## methylated amorphous SiO2 (a model of SiOCH), with 2.8 Si-CH3 and 1.4 OH per nm², reaction O-H* + Ru(EtCp)2 → O-Ru(EtCp)* + EtCpH (Ru(EtCp)2 = bis(ethylcyclopentadienyl)ruthenium) at a full inhibitor layer of butyltrihydroxysilane (bound by Si(nBu)(OH)3 → SiC4H11O3* + H*; 2.8 per nm²), 1.45 nm² cell, gas at 10 Pa
transition-state theory on r²SCAN+rVV10 results
remark: not checked against measurements; a higher saddle may lie on the way; a lower path may exist; one patch of a glass that a learned potential made; the slab may have a lower form; with estimated vibrations
log10(A / s⁻¹) for the reaction from the adsorbed state at 250 °C: 13.2
log10 of the first-order rate constant for reaction of the adsorbed species, in s⁻¹, at 250 °C: -23.0